We ran mBJ on CsK3AuCl3 (#221) (+3% biaxial strain in the (111) plane) and found that its calculated minimum direct band gap is 4.578 eV.

We ran QSGW on AlB2N3 (I-4m2) (at 12 GPa) and found that its calculated minimum direct band gap is 5.934 eV.